DFT results

[r²SCAN] N diffusion along the Σ17 (410)[001] symmetric tilt grain boundary in fcc Cu (remark: this method missed its lab check): substitutional N energy relative to the most stable N site there = 0.82 eV, relative energy of interstitial N, referenced to the most stable N state there = 0.00 eV
[PBEsol] bulk diffusion of nitrogen in bcc tantalum (remark: the same calculation in r2SCAN missed its lab check): substitutional N energy relative to the most stable N site there = 2.74 eV, relative energy of interstitial N, referenced to the most stable N state there = 0.00 eV